Calculated properties

r²SCAN gives a (10$\bar{2}$)-oriented surface of Mg$_{6}$AgIn$_{3}$ (space group No. 11) an electron work function of 3.82 eV.
r²SCAN predicts that a (001)-oriented surface of Ni$_{8}$Ir$_{2}$Ge (space group No. 12) has an electron work function of 4.63 eV.
r²SCAN predicts that a (211)-oriented surface of TaZn$_{3}$ (space group No. 221) has an electron work function of 4.25 eV.
r²SCAN gives a (10$\bar{1}$4)-oriented surface of Nb$_{6}$Ni$_{6}$Zn (space group No. 166) an electron work function of 3.99 eV.
r2SCAN+rVV10 gives the (001) surface of Mg3Ni2Ga9 (space group Immm) (no spin) an electron work function of 4.05 eV.
r²SCAN predicts that a (131)-oriented surface of Y$_{2}$TlPb$_{3}$ (space group No. 65) has an electron work function of 3.78 eV.
r²SCAN predicts that the (021) surface of ScO (space group Pmmn) has an electron work function of 3.84 eV.
r²SCAN gives the (20-3) surface of Zr6Sb2N (space group C2/m) an electron work function of 3.79 eV.
r2SCAN+rVV10 gives the (113) surface of ScPt6Sb (space group P4/mmm) an electron work function of 4.94 eV.
r2SCAN+rVV10 gives a (101)-oriented surface of Sc$_{5}$Ge$_{4}$ (space group No. 62) an electron work function of 4.18 eV.
r²SCAN gives a (010)-oriented surface of TaAlGe (space group No. 43) an electron work function of 3.93 eV.
r²SCAN gives a (312)-oriented surface of Zr$_{5}$TiN$_{6}$ (space group No. 63) an electron work function of 3.63 eV.
r2SCAN+rVV10 predicts that a (023)-oriented surface of La$_{6}$BiS$_{4}$ (space group No. 63) has an electron work function of 2.70 eV.
r2SCAN+rVV10 gives the (10-16) face of MoHgN₂ (space group P6₃/mmc, #194) an electron work function of 5.35 eV.
r²SCAN gives a (310)-oriented surface of Nb$_{3}$Al$_{2}$C (space group No. 213) an electron work function of 4.13 eV.
r²SCAN predicts that a (10$\bar{1}$)-oriented surface of Fe$_{3}$Ga$_{3}$Si$_{2}$ (space group No. 2) has an electron work function of 4.37 eV.
r²SCAN predicts that the (111) surface of Rh2P (space group Fm-3m) has an electron work function of 4.69 eV.
r2SCAN+rVV10 gives a (131)-oriented surface of Ca$_{3}$Au$_{2}$Bi$_{2}$ (space group No. 65) an electron work function of 3.56 eV.
PBEsol predicts that the (011) surface of Pr2Co2Al (space group Immm) (no spin) has an electron work function of 2.87 eV.
r2SCAN+rVV10 predicts that a (001)-oriented surface of NbV$_{3}$C$_{2}$ (space group No. 74) has an electron work function of 3.47 eV.
r²SCAN predicts that a (001)-oriented surface of HfNb$_{2}$B$_{4}$ (space group No. 71) has an electron work function of 3.90 eV.
r²SCAN predicts that a (110)-oriented surface of VRh$_{2}$Be (space group No. 225) has an electron work function of 4.59 eV.
r²SCAN gives a (201)-oriented surface of HfNi$_{4}$As$_{2}$ (space group No. 136) (nonmagnetic calculation) an electron work function of 4.54 eV.
r2SCAN+rVV10 predicts that a (105)-oriented surface of Y$_{5}$Sb$_{4}$Se (space group No. 71) has an electron work function of 3.64 eV.
r²SCAN gives a (110)-oriented surface of PrPt$_{3}$B (space group No. 99) an electron work function of 3.80 eV.
r²SCAN gives a (102)-oriented surface of Ni$_{4}$FeS$_{4}$ (space group No. 121) an electron work function of 5.16 eV.
r²SCAN predicts that the (110) surface of UCoNi (space group Imma) has an electron work function of 3.41 eV.
r²SCAN predicts that a (111)-oriented surface of HoMgNi (space group No. 63) (nonmagnetic calculation) has an electron work function of 3.60 eV.
r²SCAN gives a (100)-oriented surface of Sc$_{4}$Ir$_{3}$Zn (space group No. 139) an electron work function of 3.94 eV.
PBEsol gives a (310)-oriented surface of A15 V$_{3}$As (space group No. 223) an electron work function of 4.11 eV.
r²SCAN gives a (203)-oriented surface of MgTi$_{2}$N$_{3}$ (space group No. 62) an electron work function of 2.99 eV.
r²SCAN predicts that a (10$\bar{1}$7)-oriented surface of La$_{2}$CCl (space group No. 166) has an electron work function of 2.38 eV.